Simulation summary

Q: What does r²SCAN give for neutral C(Ge) in Si2CGe in R3m, No. 160 (28-atom simulation cell, with respect to the elemental phases)?
A: The E_f is -1.13 eV.

Task: estimate the PET-OMAD-S (machine-learned potential) result for neutral V(Ag) (site 2 of 4) in Ag9In2Sn in P2/m, No. 10 (24-atom simulation cell, with respect to the elemental phases).
Answer: E_f 0.57 eV

Task: estimate the GGA-PBE result for neutral V(Rb) in RbKRhF6 in F-43m, No. 216 (36-atom simulation cell, with respect to the elemental phases) (remark: doubtful: it includes the strain energy of another functional's geometry).
Answer: E_f 5.65 eV

Task: estimate the GGA-PBEsol result for neutral V(Sn) (next to 1 Ge and 3 Si) in Sn2GeSi in P3m1, No. 156 (biaxially strained by -0.75% in the (0001) plane, supercell of 36 atoms, pure-element chemical potentials) (remark: doubtful: it includes the strain energy of another functional's geometry).
Answer: E_f 1.79 eV

Q: What does PET-OMat-S+D3(BJ) (machine-learned potential) give for neutral V(Mo) (next to 3 S, 2 Se and 1 Te) in Mo4S3Se4Te in Pm, No. 6 (24-atom simulation cell, with respect to the elemental phases)?
A: The E_f is 4.90 eV.

Q: What does r²SCAN+rVV10 give for neutral V(Te) in WSeTe in P-6m2, No. 187 (24-atom simulation cell, with respect to the elemental phases) (remark: doubtful: it includes the strain energy of another functional's geometry)?
A: The E_f is 2.21 eV.

Task: estimate the GGA-PBEsol result for neutral V(Ni) (site 6 of 8) in Ni8GeSi3 in Pm, No. 6 (24-atom simulation cell, with respect to the elemental phases).
Answer: E_f 0.95 eV

Q: What does LDA give for neutral V(Zn) in Ca2ZnN2 in I4/mmm, No. 139 (25-atom simulation cell, with respect to the elemental phases) (remark: doubtful: it includes the strain energy of another functional's geometry)?
A: The E_f is 3.85 eV.